F-terminated β-Ga₂O₃(010) (11.6 F/nm²), ligand transfer F* + Si(CH3)4 → CH3* + SiF(CH3)3, which hands CH3 to a top Ga atom (originally bonded to 3 F and 2 O), lateral cell area of 1.37 nm² by HSE06-D3(BJ)//r²SCAN+rVV10 (remark: r2SCAN+rVV10 missed its lab check on barriers; a lower path may exist; the product has a lower form; the surface is metastable, as it has a lower form) → overall barrier height with desorption, max(Ej − Ei) for state j after state i 1.58 eV
α-cristobalite SiO₂(101) terminated by 4.9 non-geminal single silanol groups per nm², reaction O-HfI3* + H → O-HfI2* + HI (ligand's removal by a hydrogen atom; following O-H* + HfI4 → O-HfI3* + HI; the grafted Hf is bonded to one O and one OH of the surface), 1.63 nm² slab cell by HSE06-D3(BJ)//r²SCAN+rVV10 (remark: not checked against measurements; no saddle was found) → overall kinetic barrier for reaction and desorption (largest cumulative climb between any state and a later one) 0.85 eV
C penetration into Ir(111), 1.7 C/nm², most stable site at depth ≤ 2.15 Å → most stable site at 2.15–4.3 Å depth by rev-vdW-DF2 → overall electronic energy barrier (w/o ZPVE) 2.98 eV, ZPE correction to Ea 0.02 eV, rate prefactor ν at 300 °C 5.8e+12 s⁻¹
outward diffusion of C at the Mo(110) surface, 1.8 C atoms/nm², from its most stable site up to 2.15 Å deep to that on the surface by RPBE on rescaled rev-vdW-DF2 geometries → overall electronic energy barrier (w/o ZPVE) 0.98 eV
hydroxylated m-ZrO₂(-111) (4.5 bridging OH nm⁻²), reaction O-H* + Zr(NEtMe)4 → O-Zr(NEtMe)3* + HNEtMe (first ligand exchange), 1.33 nm² slab cell by rev-vdW-DF2//r²SCAN+rVV10 (remark: r2SCAN+rVV10 missed its lab check on barriers) → overall kinetic barrier for reaction and desorption (largest cumulative climb between any state and a later one) 0.52 eV
Al(111) with 3.6×10¹⁴ cm⁻² Cl adsorbed on the terrace, etch step *AlCl + *Cl → AlCl2(g) (the Al is an adatom, and takes Cl from the terrace), lateral cell area of 1.10 nm² by rev-vdW-DF2//r²SCAN+rVV10 (remark: not checked against measurements; another form of the site takes a further ligand with no barrier; other bonds change too; the open-shell product is less sure; the saddle may be that of another motion) → overall barrier height with desorption, max(Ej − Ei) for state j after state i 2.13 eV
fluorinated monoclinic HfO2(001), with 7.6 bridging F per nm², etch step *HfF2 + *O + HF(g) + H2O(g) → *HfF2-F + *O-H + H2O(g) (HF splitting its H-F bond over HfF2 and O, with H2O as the proton's relay), 1.06 nm² cell by rev-vdW-DF2//r²SCAN+rVV10 (remark: not checked against measurements; no saddle was found; the barrier from the intact adsorbed state is unknown; the surface is metastable, as it has a lower form) → overall barrier height with desorption, max(Ej − Ei) for state j after state i 0.62 eV
outward diffusion of H at the Co/Si-terminated CoSi(100) surface, 1.3 H atoms/nm², from its most stable site up to 2.15 Å deep to that on the surface by RPBE on rescaled rev-vdW-DF2 geometries (remark: not checked against measurements) → overall electronic energy barrier (w/o ZPVE) 0.12 eV
H-passivated Si(100)-(2×1), each dimer atom bonded to one H, reaction Si-H* + Hf(MeCp)2Me(OMe) → Si-Hf(MeCp)2(OMe)* + CH4 (ligand exchange on a hydrogen-ended surface), 1.18 nm² slab cell by HSE06-D3(BJ)//r²SCAN+rVV10 (remark: not checked against measurements; includes a rearrangement after desorption) → overall kinetic barrier for reaction and desorption (largest cumulative climb between any state and a later one) 1.27 eV
F migration toward the Si-terminated (111) face of CoSi₂ from below, from the preferred subsurface site in the top 2.58 Å to the preferred adsorption site, at 2.0 F atoms per nm² by rev-vdW-DF2 (remark: not checked against measurements; the thin clean slab is slightly more stable with its upper planes slid; the saddle leads to a state with a displaced host atom) → overall electronic energy barrier (w/o ZPVE) 0.92 eV, ZPE correction to Ea -0.02 eV, rate prefactor ν at 300 °C 5.9e+12 s⁻¹
outward diffusion of B at the Ru/Si-terminated CsCl-type RuSi(110) surface, 1.4 B atoms/nm², from its most stable site 2.15 to 4.3 Å deep to that up to 2.15 Å deep by r²SCAN+rVV10 on rescaled rev-vdW-DF2 geometries (remark: not checked against measurements) → overall electronic energy barrier (w/o ZPVE) 2.43 eV
NiAl(110) with 4.3 F per square nanometre adsorbed on its terrace, etch step *NiF + *F → NiF2(g) (the Ni is an adatom, and takes F from the terrace), lateral cell area of 0.92 nm² by r²SCAN+rVV10 (remark: not checked against measurements; a higher saddle may lie on the way; the open-shell product is less sure) → overall barrier height with desorption, max(Ej − Ei) for state j after state i 3.44 eV
inward diffusion of N at the Cu(111) surface, 2.0 N atoms/nm², from its most stable site on the surface to that up to 2.15 Å deep by r²SCAN+rVV10 on rescaled rev-vdW-DF2 geometries → overall electronic energy barrier (w/o ZPVE) 0.76 eV
outward diffusion of O at the Al-terminated γ-TiAl(110) surface, indices of the four-atom cell, the most weakly bound atom of an adsorbed layer of 4.4 O atoms/nm² (3 per cell), with the others left on the surface, from its most stable site up to 2.15 Å deep to that on the surface by RPBE on rescaled rev-vdW-DF2 geometries (remark: not checked against measurements; the shallow and deep sites lie at nearly one depth) → overall electronic energy barrier (w/o ZPVE) 0.79 eV
Ru(0001) with 8.9×10¹⁴ cm⁻² O adsorbed on the terrace, etch step *RuO + *O → RuO2(g) (the Ru is an adatom, and takes O from the terrace), lateral cell area of 1.01 nm² by rev-vdW-DF2//r²SCAN+rVV10 (remark: not checked against measurements; a structure isn't fully relaxed; its electronic state is in doubt; the open-shell product is less sure) → overall barrier height with desorption, max(Ej − Ei) for state j after state i 3.95 eV
inward diffusion of H at the Si-terminated tetragonal WSi2(112) surface, 1.2 H atoms/nm², from its most stable site up to 2.15 Å deep to that 2.15 to 4.3 Å deep by r²SCAN+rVV10 on rescaled rev-vdW-DF2 geometries (remark: not checked against measurements) → overall electronic energy barrier (w/o ZPVE) 0.40 eV